First-principles data

monoclinic AuAl in P2$_1$/m, interstitial carbon atom (C$_\text{i}$), β = 92°; r2SCAN + defect scattering theory (remark: not checked against measurements; may depend on the cell's size); direction-averaged residual resistivity per atomic percent in the dilute limit: 25.3 μΩ cm per at.%; specific residual resistivity along the a axis (dilute limit): 41.2 μΩ cm per at.%; b-axis residual resistivity per atomic percent in the dilute limit: 23.3 μΩ cm per at.%; specific residual resistivity along the c axis (dilute limit): 11.5 μΩ cm per at.%
clean W(110) surface, reaction C3H9Si* + H2O → C3H10Si + OH* at a full inhibitor layer of chlorotrimethylsilane (bound by SiMe3Cl → SiC3H9* + Cl*; 2.0 per nm²), surface cell area 1.48 nm²; rev-vdW-DF2//r2SCAN+rVV10 (remark: r2SCAN+rVV10 missed its lab check on layers' densities and losses; includes a rearrangement of the surface; the products lie above the transition state); activation barrier from the adsorbed state: 0.37 eV
nitrided SiO$_2$ on the (11$\bar{2}$0) face of 4H-SiC, N atom (bonded to 3 Si at 1.70 to 1.81 Å; 1.7 Å from the defect's centre; 0.9 Å into the 4H-SiC from the interface) at a Si dangling bond (backed by two C and one N) (charge +1; 0.9 Å into the 4H-SiC from the interface) in a stack; r2SCAN ΔSCF on HSE06 geometries (remark: atoms' shifts narrowly missed their lab check; one small model of the interface); N 1s CLS vs. the same atom with the defect absent: 1.05 eV
Si, cobalt diffusing interstitially, path: the lowest for long-range travel, charge 0; r2SCAN (remark: a rival form or path lies close; a doubtful electronic state; this method missed its lab check); E$_m$(ΔV/V$_0$ = -1.5%, hydrostatic strain): 0.286 eV; E$_m$(ΔV/V$_0$ = +1.5%, hydrostatic strain): 0.195 eV; activation energy for migration in the most favorable orientation, (001) biaxial strain of +2%: 0.146 eV; migration energy at -1% strain under uniaxial stress along [110], most favorable orientation: 0.244 eV; migration energy at +1% strain under uniaxial stress along [110], most favorable orientation: 0.209 eV
zinc-blende GaP in F-43m, C on Ga's site, charge -1, C relaxed off the site, no free-carrier scattering, 1e20 defects/cm³, 300 K, relaxation-time approximation; PBEsol (partly with r2SCAN force constants) + T-matrix and Boltzmann transport (remark: the same calculation in r2SCAN missed its lab check on dopants that give free carriers; the defect's scattering is probably a little low; from a small supercell, whose images affect the defect strongly); phonon frequency at 50% cumulative lattice thermal conductivity: 1.3 THz; phonon MFP at 50% thermal conductivity accumulation: 610 nm
rutile GeO$_2$, tungsten substitutional on germanium (W$_\text{Ge}$), ground-state configuration in each charge state; HSE06 (remark: not checked against measurements); hydrostatic strain-induced shift in formation energy for charge state q = +2 at ΔV/V = -1.5%, with E$_F$ at the valence band maximum: 165 meV; hydrostatic strain-induced shift in formation energy for charge state q = +2 at ΔV/V = +1.5%, with E$_F$ at the valence band maximum: -160 meV; change in defect formation energy at -2% biaxial strain in the (001) plane for charge state +2, with the Fermi level at the VBM: 259 meV; change in defect formation energy at +2% biaxial strain in the (001) plane for charge state +2, with the Fermi level at the VBM: -281 meV; formation energy change ΔE$_{form}$ at the VBM for defect charge +2 (uniaxial stress ∥ [100], -1% strain): 22 meV; formation energy change ΔE$_{form}$ at the VBM for defect charge +2 (uniaxial stress ∥ [100], +1% strain): -51 meV
gaseous HfOBr2, name: dibromooxohafnium; r2SCAN-D4//ωB97X-D3(BJ) (remark: not checked against measurements); vertical ionization potential: 10.19 eV; adiabatic ionization energy: 9.93 eV; vertical electron affinity EA_v: 2.23 eV; AEA: 2.29 eV; vertical photodetachment energy of the anion: 2.43 eV
[HfCl$_4$···SiF(OSiH$_3$)$_3$]‡ transition state on the gas-phase pathway to HfCl$_3$F + SiCl(OSiH$_3$)$_3$, singlet path; second reactant: a molecular model of a fluoride; surface modeled: silica; ωB97X-D3(BJ) (remark: another of the model's groups binds in the highest saddle, which may lie too low); breaking Hf–Cl bond length: 2.60 Å; order of the breaking hafnium-chlorine bond from Mayer analysis: 0.53; breaking Si–F bond length: 1.75 Å; order of the breaking silicon-fluorine bond from Mayer analysis: 0.77; distance between the Hf and F atoms of the bond being made: 2.21 Å; Mayer bond order of the incipient Hf···F bond: 0.37
hexagonal SrPtSb in P$\bar{6}$m2, r²SCAN geometry; PBEsol (remark: without dispersion, so weakly bound layers or chains may lie too far apart); resistivity–mean free path product for transport along a, constant-λ approximation: 13.6 ×10⁻¹⁶ Ω m²; (ρ₀λ)_c, constant mean free path: 27.6 ×10⁻¹⁶ Ω m²; ρ×λ figure of merit (constant mean free path, from the isotropic average of the conductivity tensor): 16.4 ×10⁻¹⁶ Ω m²
regular Ge-Ge bond near the Ge(001)/GeO$_2$ interface (nitrided GeO$_2$), 1.1 Å into the Ge from interface 2, total charge 0, reaction: Ge-Ge + H2 → Ge-H + H-Ge; r2SCAN+rVV10 (remark: one path at one site in one model; not checked against measurements); forward energy barrier: 2.54 eV; reverse activation energy: 1.74 eV; reaction energy ΔE$_r$ (E$_{FS}$ − E$_{IS}$): 0.80 eV
free-standing (01-11) film of 6 cation layers cut from hexagonal (P-3m1) La2O3, planes indexed in a 3.9 Å × 3.9 Å × 6.1 Å cell, no surface passivation, after in-plane cell relaxation, using pre-relaxation areas; r2SCAN+rVV10 (remark: not checked against measurements); average bond length d$_{avg}$ in cation layer 1 from the surface (mean of both sides of the slab): 2.408 Å; average bond length d$_{avg}$ in cation layer 2 from the surface (mean of both sides of the slab): 2.443 Å; average bond length d$_{avg}$ in cation layer 3 from the surface (mean of both sides of the slab): 2.440 Å
hydrogenated amorphous silicon nitride (a-SiN:H, 20 at.% H, Si$_{44}$N$_{62}$H$_{26}$ supercell), reaction Si-H + HBr → Si-Br + H2 of one molecule with one Si-H bond, attack at Si bearing 2 H and 2 N, leaving H attached to 1 Si, one 1.48 Å bond chosen as representative; transition-state theory on r2SCAN+rVV10 (remark: not checked against measurements; the glass is a bond-switching model; other bonds change too; no tunnelling or back reaction); log10(A/s⁻¹) at 900 °C (ZPE term included in A): 13.1
rutile SnO2 in P42/mnm, Si on Sn's site, charge +1, spin 1/2, about C2v symmetry, nucleus: Si with 5 O at 1.74 to 1.82 Å, part of the defect, 2.13 Å from the atom with the most spin; HSE06 (remark: the isotropic part lacks core polarization); eigenvalue of A(²⁹Si) closest to zero: 8.82 MHz; intermediate-magnitude principal value of the ²⁹Si hyperfine tensor: 9.93 MHz; ²⁹Si HF tensor principal value A$_{ii}$ (largest in magnitude): 9.96 MHz
cubic IrAl in Pm$\bar{3}$m, slip along [001] on the (110) plane, ε$_{xx}$ = ε$_{yy}$ = −2%, with x and y in the plane; RPBE on r2SCAN geometries (remark: not checked against measurements; the true top may lie between two points); unstable stacking energy, atoms relaxed laterally as well as along the fault normal: 598 mJ/m²
N in place of one Ir atom 2.2 Å below the Ir(111) surface, N relaxes off the site; BEEF-vdW on rescaled rev-vdW-DF2 geometries (remark: the same calculation in rev-vdW-DF2 missed its lab check on pure metals); substitutional incorporation energy (N source: gaseous NH$_3$ minus 3/2 H$_2$, Ir sink: crystalline Ir): 3.89 eV; E$_{seg}$ (vs. equivalent site 4.4 Å deep, negative when this site is preferred): -0.65 eV
the aqueous equilibrium [TiCl5(H2O)]⁻ + Cl⁻ ⇌ [TiCl6]²⁻ + H2O; ωB97M-V/SMD//B3LYP-D4 with 12 explicit outer waters plus a DLPNO-CCSD(T) correction found without them (remark: the same calculation in ωB97M-V/SMD missed its lab check; the method's mean absolute error on like measurements is 2.3 log units); log10 K$_{assoc}$ at T = 25 °C: -3.2